Computed values

ordered BeSn0.5Ge0.5P2 (No. 82) / HSE06 with spin-orbit coupling where it matters, averaged at 300 K, over all directions / HSE06 mean hole effective mass mh*: 0.39 m_0